| Compound | Space group | Case | Method | Volume [Å³/atom] |
|---|---|---|---|---|
| Zn4Cd3SSe6 | Cm, monoclinic | +1.5% uniaxial strain along [010] | Stillinger-Weber (force field) | 24.5 |